rVV10 gives bromine incorporated on the selenium sublattice (BrSe) (site 7 of 7) in Pt3ZrTeSe7 (P3m1) (1 in 21) an electronic density of states near the Fermi level (within about 0.4 eV) of 0.352 states/eV per atom.
HSE06 gives nitrogen incorporated on the carbon sublattice (NC) in Ti2C (I41/amd) (1 in 8) an electronic density of states near the Fermi level (within about 0.4 eV) of 0.280 states/eV per atom.
LDA predicts that germanium incorporated on the tin sublattice (Ge_Sn) in A15 V3Sn (1 in 8) has an electronic density of states near the Fermi level (within about 0.4 eV) of 1.362 states/eV per atom.
mTASK predicts that In substituting for Pd (site 2 of 4) in PtPd9Au2 (P4/mmm) (1 in 18) has an electronic density of states near the Fermi level (within about 0.4 eV) of 1.164 states/eV per atom.
r2SCAN gives neutral phosphorus on the copper site (PCu) in La3Cu4P4O2 (I4/mmm) (26-atom cell) an electronic density of states near the Fermi level (within about 0.4 eV) of 0.186 states/eV per atom.
r2SCAN gives ordered Y4Te0.5Se0.5S4 (P-1) an electronic density of states near the Fermi level (within about 0.4 eV) of 0.358 states/eV per atom and a ΔE_mix vs. C2/m Y4SeS4 and C2/m Y4TeS4 of 4.264 meV per atom.
r2SCAN+SOC gives zirconium incorporated on the tantalum sublattice (ZrTa) (11-fold site) in Ta5Cu4Ge4 (P-1) (1 in 10) an electronic density of states near the Fermi level (within about 0.4 eV) of 0.294 states/eV per atom.
HSE03 predicts that neutral palladium on the zinc site (PdZn) (next to 4 Pd and 4 Zn) in TiPdZn2 (F-43m) (32-atom cell) has an electronic density of states near the Fermi level (within about 0.4 eV) of 0.477 states/eV per atom.
PBEsol gives a neutral phosphorus monovacancy (VP) in tetragonal GeP (32-atom cell) an electronic density of states near the Fermi level (within about 0.4 eV) of 0.264 states/eV per atom.
HSE12s gives lead incorporated on the aluminum sublattice (PbAl) in Y3Zn9Al2 (C2/m) (1 in 4) an electronic density of states near the Fermi level (within about 0.4 eV) of 0.374 states/eV per atom.
HISS gives cadmium incorporated on the copper sublattice (CdCu) in Pt4Cu (C2/m) (1 in 6) (remark: doubtful: the average over energy may be far from the value at the Fermi level itself, and can even change the other way) an electronic density of states near the Fermi level (within about 0.4 eV) of 0.510 states/eV per atom.
HISS+SOC gives Ba3YHf2O9 (P-3m1) an electronic density of states near the Fermi level (within about 0.4 eV) of 0.505 states/eV per atom.